Computed values

Calculations on an O atom (bonded to 1 Ga and 2 Zn at 1.77 to 1.94 Å) in amorphous InGaZnO4 of low density (5.53 g/cm³) (defect-free, quenched sample 4) with r²SCAN with semicore states (remark: such values missed their lab check; a learned potential made the glass; the sign means little, as η is near 1) yield a C_Q(¹⁷O) of 5.36 MHz.